gaseous Cr(CO)5(SMe2), name: pentacarbonyl(dimethyl sulfide)chromium by ωB97X-D3(BJ) => widest angle at chromium between Cr–C and Cr–S bonds 179 degrees